{"formula": "SiH2CH3* on Co/Si-terminated CoSi(100) with 1.9 EtCp/nm²", "case": "1.56 nm² surface supercell", "xc": "rev-vdW-DF2", "net Bader charge on the adsorbate [e]": 0.06, "work function change on adsorption [eV]": -0.02, "highest harmonic wavenumber of the adsorbate [cm-1]": 3009}
{"formula": "SiO2/Si(001) under 1.5% biaxial compressive strain", "case": "O atom (bonded to 1 H at 1.05 Å and 2 Si at 1.72 Å; bonded to the added H; 4.2 Å into the amorphous SiO2 from the interface) at interstitial H (charge +1; 4.8 Å into the amorphous SiO2 from the interface) in a stack", "xc": "r²SCAN ΔSCF on HSE06 geometries", "remark": "atoms' shifts narrowly missed their lab check; one small model of the interface", "core-level O 1s binding-energy shift (relative to the same atom without the defect) [eV]": 3.08}
{"formula": "orthorhombic Cu2Lu", "sg": "Imma, orthorhombic", "case": "monocrystalline with (111) top facet, current flow along [1-10], zero surface specularity", "xc": "r²SCAN + a Boltzmann size-effect model", "remark": "not checked against measurements; its bulk resistivity comes from a calculation that missed its lab check", "thin-film resistivity at 295 K (5 nm thick) [μΩ cm]": 35.8, "thin-film resistivity at 295 K (10 nm thick) [μΩ cm]": 27.2, "thin-film resistivity at 295 K (20 nm thick) [μΩ cm]": 22.7}
{"formula": "In-Ga-Zn oxide (amorphous, 3:1:1 metal atomic ratio)", "case": "Zn atom (bonded to 4 O at 1.88 to 2.01 Å), non-defective cell, melt-quench realization 6", "xc": "HSE06 on r²SCAN geometries", "remark": "such values missed their lab check; a learned potential made the glass", "quadrupole coupling C_Q of ⁶⁷Zn [MHz]": 20.7}
{"formula": "In-Ga-Zn oxide (amorphous, 3:2:1 metal atomic ratio)", "case": "O atom (of a hydroxyl; neighbours In at 2.12 Å (which has 6 O), In at 2.26 Å (6 O); H at 0.976 Å; 0.98 Å from the defect) at interstitial H (charge +1; as a hydroxyl; nearest metals Ga at 2.5 Å, In at 2.6 Å, In at 2.7 Å, In at 2.8 Å and In at 2.8 Å)", "xc": "r²SCAN with a full core hole", "remark": "such values missed their lab check; a learned potential made the glass", "shift of the onset of the O K-edge absorption (relative to the same atom without the defect) [eV]": 0.92, "shift of the centroid of the O K-edge absorption (relative to the same atom without the defect) [eV]": 0.84}
{"formula": "SiO2(101) surface (α-cristobalite) bearing 4.9 OH/nm² as single silanols", "case": "reaction O-SiH2Me* + O3 → O-SiH2(OOOMe)* (oxidant's insertion; following O-H* + SiH3Me → O-SiH2Me* + H2; the grafted Si is bonded to one O of the surface), surface cell area 1.63 nm²", "xc": "r²SCAN+rVV10", "Si-O distance at the transition state (a bond that the reaction forms) [Å]": 1.80, "C-O distance at the transition state (a bond that the reaction forms) [Å]": 3.09, "Si-C distance at the transition state (a bond that the reaction breaks) [Å]": 2.10, "lower bound on the transition state's imaginary frequency [cm-1]": 214}
{"formula": "the gas-phase protolysis ScCp2Cl + HCOOH → Sc(HCOO)CpCl + CpH", "xc": "PW6B95-D3(BJ)//ωB97X-D3(BJ)", "remark": "the same calculation in ωB97M-V missed its lab check on transition metals' reaction enthalpies", "reaction enthalpy at 298 K [kJ/mol]": -30.8}
{"formula": "wurtzite AlN", "sg": "P63mc, hexagonal", "case": "Ta-on-Al substitution, charge 0, spin 1, about C3v symmetry, nucleus: Al with 4 N at 1.87 to 1.92 Å, 2.88 Å from the atom with the most spin, mean of 3 alike", "xc": "PBEsol on HSE06 geometries", "quadrupole coupling eQVzz/h of ²⁷Al [MHz]": -3.54, "net spin on the atom (in its Voronoi cell) [electrons]": 0.041}